We ran PBEsol on MgCdTe₂ in P-4m2 and found that its softest optical mode frequency at q = 0 (negative if unstable) is 41.26 1/cm and its mean clamped-ion dielectric constant is 6.964.
We ran PBEsol on Pt₆GaAl in P4/mmm (under 1.5 GPa pressure) and found that its cell parameter a is 3.873 angstrom, its c lattice constant is 7.747 angstrom, its volumetric mass density is 18.11 g/cc and its average distance from each atom to its closest neighbor is 2.727 angstrom.